First-principles data

When PdPtAs4 (space group P21/c) is calculated with WC (remark: doubtful: it includes the strain energy of another functional's geometry), the mixing energy relative to PtAs2 and PdAs2 in the Pa-3 structure is 0.825 meV/atom.